Simulation summary

According to r2SCAN meta-GGA, the scandium-germanium pair (Sc_Al–Ge_Al) in 2H-AlN (charge -1) (remark: such values missed their lab check, which had only other elements) has an initial-state chemical shift of the Al 2p binding energy with respect to the defect-free host, averaged over 2 atoms located 2.7 Å from the center of the defect of -0.40 eV, an initial-state chemical shift of the Al 2p binding energy with respect to the defect-free host, averaged over 2 atoms located 2.9 Å from the center of the defect of -0.82 eV, an initial-state chemical shift of the Al 2p binding energy with respect to the defect-free host, averaged over 2 atoms located 3.4 Å from the center of the defect of -0.20 eV and an Al 2p E_B(defective) − E_B(pristine) in the initial-state picture for an atom 3.7 Å from the defect centre of -0.68 eV.